Computed values

intermetallic Y4Zn4AlPb (#83), ε_biax = -2.4% in the (100) plane
functional: PBEsol
theoretical energy band gap: 0.00 eV

Sn3GeO (#63)
functional: r²SCAN
theoretical energy band gap: 0.00 eV

Zr2N2O (Cmc21), on the lattice of Ti2N2O
functional: HSE06
theoretical energy band gap: 1.77 eV

TaNb2SiGe5 (#5), ε_biax = +1.2% in the (001) plane
functional: HSE06
theoretical energy band gap: 0.00 eV

Zr8SiC3 (#166)
functional: MS2
theoretical energy band gap: 0.00 eV

Hg4S2SeTe (#156)
functional: HSE06+D3(BJ)
theoretical energy band gap: 0.00 eV

intermetallic Os2Fe4GaSn (#38), +2.4% (010) biaxial strain, out-of-plane dimension fixed
functional: LDA
theoretical energy band gap: 0.00 eV

magnesium lanthanum manganese oxide MgLa2MnO6 (#148)
functional: HSE06
theoretical energy band gap: 3.99 eV